Computed values

When the gas-phase reaction Fe(iPr-amd)2 + NH3 → Fe(NH2)(iPr-amd) + HiPr-amd (iPr-amd: N,N'-diisopropylacetamidinato) is calculated with transition-state theory on ωB97M(2)//PBE0-D3(BJ) (remark: not checked against measurements; the saddle lies below the separated products; the reactants first form a complex; the barrier from the reactants' complex may be much higher), the common logarithm of the pseudo-unimolecular rate constant in s⁻¹ at 200 °C with the co-reactant at 100 Pa is 0.6, the common logarithm of the pseudo-unimolecular rate constant in s⁻¹ at 300 °C with the co-reactant at 100 Pa is 2.4 and the common logarithm of the pseudo-unimolecular rate constant in s⁻¹ at 400 °C with the co-reactant at 100 Pa is 2.5.

When the gas-phase reaction Y(OMe)3 + NH3 → Y(NH2)(OMe)2 + MeOH is calculated with transition-state theory on r2SCAN-D4//ωB97M-V (remark: not checked against measurements; the saddle lies below the separated products; the reactants first form a complex; the barrier from the reactants' complex may be much higher), the common logarithm of the pseudo-unimolecular rate constant in s⁻¹ at 200 °C with the co-reactant at 100 Pa is -1.3, the common logarithm of the pseudo-unimolecular rate constant in s⁻¹ at 300 °C with the co-reactant at 100 Pa is 0.3 and the common logarithm of the pseudo-unimolecular rate constant in s⁻¹ at 400 °C with the co-reactant at 100 Pa is 1.4.